| crystal | symmetry | case | method | remark | result |
|---|---|---|---|---|---|
| the reaction Al(N(CH3)2)2(acac)* → Al(N(CH3)2)(acac)* + N(CH3)2* on Al-terminated NiAl(100) | - | acac: acetylacetonate | harmonic transition-state theory on r2SCAN+rVV10//rev-vdW-DF2 | the same calculation in rev-vdW-DF2 missed its lab check on barriers | log10 k_f(200 °C) in s⁻¹ 6.5; log10 k_f(300 °C) in s⁻¹ 7.7; log10 k_f(400 °C) in s⁻¹ 8.5; base-10 logarithm of the per-site reverse rate constant in s⁻¹ at 300 °C and unit coverages 4.1; log10 of the probability of reaction per surface impingement from the gas at 300 °C 0.0 |
| the reaction SiH2* → SiH* + H* on Co/Si-terminated CoSi2(110) | - | - | optB88-vdW//rev-vdW-DF2 | the same calculation in rev-vdW-DF2 missed its lab check; the saddle has no imaginary mode on a rigid slab | forward activation barrier from the adsorbed reactant 0.09 eV |
| HfZrO4 | Pc | La on Hf's site next to Y on Hf's site, polar orthorhombic phase, Hf and Zr in alternate (001) planes, charge 0, atom: Y with 8 O at 2.10 to 2.60 Å, part of the defect | r2SCAN ΔSCF | such values missed their lab check, which had only other elements | Y 3d core-level shift with respect to Y_Hf in the -1 charge state 0.22 eV; initial-state component of the Y 3d XPS chemical shift, referenced to yttrium substituting for hafnium in the -1 charge state 0.22 eV; final-state screening term in ΔE_B(Y 3d) relative to Y_Hf(q = -1) 0.00 eV |
| In-Ga-Zn oxide (amorphous, 1:4:1 metal atomic ratio) | - | O atom (bonded to 3 Ga; 3.99 Å from the defect) at an O vacancy (charge +2; the missing O was bonded to 1 In, 1 Ga and 1 Zn; nearest metals Zn at 2.2 Å, In at 2.4 Å, Ga at 2.7 Å, Ga at 3.2 Å and Ga at 3.8 Å) | DFT (r2SCAN) | not checked against measurements; a learned potential made the glass; without the cell's charged background, about 0.2 eV higher per unit of positive charge; with the core hole its sign may differ | O 1s BE shift (initial state only) vs. mean O BE of the defect-free film 0.04 eV; initial-state O 1s core-level binding energy shift relative to the same atom in the defect-free structure 0.20 eV |
| Cu(C2H5)* → Cu(C2H4)* + H* on Al/Cu-terminated θ-CuAl2(101) | - | - | RPBE//rev-vdW-DF2 | this method puts whole depositions too far uphill | Δ_rE for separately adsorbed species 0.33 eV |
| CoCl2(10-14) + 1 CoCl2 unit | - | reaction CoI* + Cl* + HI(g) → CoI2* + HCl(g) at the added Co atom (originally bonded to 4 Cl), 1.49 nm² slab cell | r2SCAN+rVV10 | not checked against measurements | reaction energy of the ligand's uptake -0.22 eV |
| Si(111), with one OH on each top Si atom | - | band of the Si-O stretch of O bonded to Hf and Si (mixed with the bend of OH bonded to Si; one mode per cell) at the reacting site after the step O-H* + HfCl4 → O-HfCl3* + HCl, 1.2 nm² cell | r2SCAN+rVV10 | not checked against measurements; an idealized termination; the product may have lower forms | IR band intensity per simulation cell (electric field along the surface normal) 190 km/mol |
| CaAu2 | Imma | - | r2SCAN + SOC | not checked against measurements | ρλ along the a axis at constant λ 12.9 ×10⁻¹⁶ Ω m²; ρλ along the b axis at constant λ 22.6 ×10⁻¹⁶ Ω m²; product of bulk resistivity and electron mean free path for current along c, with constant mean free path 15.4 ×10⁻¹⁶ Ω m²; orientation-averaged ρ₀λ figure of merit in the constant-mean-free-path approximation 16.1 ×10⁻¹⁶ Ω m² |